Computed values

r2SCAN+rVV10 run on Y2MnTe7 (Cmcm) finished: volume = 30.4 Å^3/atom
DFT-HSE06 run on Be9Sb2SiTe8 (P-4m2, No. 115) finished: computed electronic band gap = 1.76 eV
r2SCAN+rVV10 run on Sn2BaTeSe2 (P-3m1, No. 164) finished: formation energy = -1.00 eV per atom
r2SCAN+rVV10 run on Al2CaSb2 (R-3m, No. 166) finished: bulk modulus = 51 GPa
HSE06, of the electrons alone, at long wavelengths run on Nb3TiHf2O9N3 (P21, No. 4) finished: n = 2.560, n_max − n_min = 0.122
DFT-r2SCAN run on zinc-blende GaN, temperature: 300, grain: 20 finished: lattice thermal conductivity along [001] at 300 K obtained by solving the BTE with r2SCAN force constants = 224.04 W/m·K [experimental value: GaN (wurtzite, P63mc): thermal conductivity = 225 W/(m K) (along c, low defect density, natural isotopes)]
Boltzmann equation in r2SCAN+rVV10 run on GeSbSe (C2/m, No. 12) finished: wave-like tunneling fraction of the lattice thermal conductivity at 300 K from the Boltzmann transport equation with r2SCAN = 1.00 %, r2SCAN+rVV10 anisotropy ratio (max/min) of the lattice thermal conductivity at 300 K = 4.7, smallest principal value of the lattice thermal conductivity tensor at 300 K from the Boltzmann transport equation with r²SCAN = 1.23 W/m·K, r2SCAN+vdW average phonon linewidth-to-frequency ratio at 300 K = 1.4 %, average lattice thermal conductivity at 300 K from the Boltzmann transport equation with r2SCAN = 3.18 W/m·K
DFT-HSE06 run on AlIr2Sb3Te2 (Pc, No. 7) finished: computed electronic band gap = 0.77 eV
DFT-r2SCAN run on kyanite (Al2SiO5) finished: optical dielectric constant calculated with r2SCAN = 2.92
DFT-r2SCAN run on Sn7In2AuIr8Ta9 (I-4m2, No. 119) finished: formation energy = -0.53 eV per atom
TASK run on CdZnSiTe4 (I-4) finished: computed TASK lowest direct band gap minus fundamental band gap = 0.15 eV
AMSET without the carriers' screening of phonons (r2SCAN's bands fitted to HSE06's, with spin-orbit coupling) run on KCs2Sb (P63/mmc, No. 194), temperature: 300, bands: hse06, carriers: holes, doping: 19 finished: thermoelectric power from AMSET for 10¹⁹ holes/cm³ at 300 K = 447 μV K⁻¹, peak thermoelectric power factor (PF) for holes calculated with AMSET at 300 K = 2.0 μW/(cm K²), maximum p-type power factor along the best axis at 300 K from AMSET = 3.1 μW/(cm K²), AMSET peak σS² along the most favorable axis divided by σS² along the least favorable axis at equal p-type doping and 300 K = 2.4, figure of merit zT at 300 K and optimal hole doping, using an assumed value of κl = 0.06
DFT-r2SCAN run on KNiF5 (P212121), (011) surface, no spin finished: surface energy σ = 0.25 J/m²
rev-vdW-DF2 run on NbS2 (R-3m, No. 166) finished: formation energy = -1.10 eV per atom [experimental value: NbS2 (phase not stated): formation enthalpy = -356 kJ/mol (298.15 K)]
DFT-r2SCAN run on Fe4V2Li5C2F5 (P4/nmm, No. 129) finished: formation energy = -1.86 eV per atom
AMSET without the carriers' screening of phonons (r2SCAN's bands fitted to HSE06's, with spin-orbit coupling) run on MoO3 (R-3, No. 148), temperature: 900, bands: hse06, carriers: electrons, doping: 19 finished: AMSET-calculated electron mobility μe at 900 K = 2 cm²/Vs, AMSET electron mobility along the second-best axis at 900 K = 2 cm²/Vs, polar optical phonon (POP) fraction of intrinsic electron scattering at 900 K = 89 %, 1/τ_POP (electrons, pure crystal, 900 K) = 435.2 per ps, μe (n = 10¹⁹ cm⁻³, 900 K, AMSET) = 2 cm²/Vs, AMSET n-type conductivity at 900 K for n = 10¹⁹ cm⁻³ = 3 S/cm
DFT-r2SCAN run on TiZnDy2O6 (Pm, No. 6) finished: formation energy = -3.27 eV per atom
r2SCAN+U run on AlCrB2O6 (R-3, No. 148), (10-14) face finished: surface energy σ = 1.13 J/m²
DFT-r2SCAN run on Mg3GeSe4 (Cmmm, No. 65) finished: volume = 21.1 Å^3/atom
DFT-r2SCAN run on Ga2Al3BiSb3As (P1), (010) surface finished: surface energy σ = 0.66 J/m²
r2SCAN+rVV10 run on CsGe2Cl5 (Pmn21), (310) surface finished: surface energy σ = 0.17 J/m²
r2SCAN+U run on TaCuO3 (C2/m, No. 12) finished: bulk modulus = 63 GPa
DFT-r2SCAN run on Al2ZnSiN4 (I-4, No. 82) finished: crystal density = 4.10 g/cm³, energy relative to competing phases = 37 meV per atom, cohesive energy per atom = 5.32 eV per atom
r2SCAN+rVV10 run on SnCd5Li6Sb4 (I-4, No. 82) (remark: without LO-TO splitting) finished: top zone-centre optical mode = 315 1/cm